## L10 AuCu [P4/mmm], +2% biaxial strain in the (001) plane, other dimensions held
PBE results
average DOS within approximately ±0.2 eV of the Fermi level: 0.319 states/eV per atom
average electron speed at the Fermi level: 11.27 10⁵ m/s

## tetragonal TlGaSeTe [P4mm, tetragonal]
PBEsol results
average DOS within approximately ±0.2 eV of the Fermi level: 0.410 states/eV per atom
average electron speed at the Fermi level: 6.483 10⁵ m/s

## orthorhombic Ta₂TiC₃ [Immm, orthorhombic]
LAK results
average DOS within approximately ±0.2 eV of the Fermi level: 0.284 states/eV per atom

## D023 HfAl3 [I4/mmm], +3% biaxial strain in the (110) plane
LDA (VWN) results
average DOS within approximately ±0.2 eV of the Fermi level: 0.280 states/eV per atom